Computed values

Q: What does r2SCAN+rVV10 give for the reaction MoO2Cl2 → MoO2Cl* + Cl* at a full inhibitor layer of butanethiol (bound by BuSH + OH* → C4H9S* + H2O; 3.8 per nm²) on hydroxylated monoclinic HfO2(-111), with 2.3 terminal OH and 2.3 bridging OH per nm² (1.31 nm² cell) (remark: not checked against measurements; the top may be a constrained point on the way into the layer; the top of the way in, as none of the reaction's own was located)?
A: The transition-state energy relative to the separated reactants is -0.39 eV.